Calculated properties

orthorhombic NiPdSi (Pnma) by r²SCAN (remark: the crystal is unstable) => energy released upon reaction with solid S 0.64 eV/atom
triclinic Pb(PF6)F (P-1) by LDA => theoretical density 5.88 g/cm³
rhombohedral Na8La2O7 (R-3m) by r²SCAN => theoretical VBM–CBM gap 2.94 eV
triclinic LaBiCu2S4 (P-1) by PBE => heat of formation -0.84 eV/atom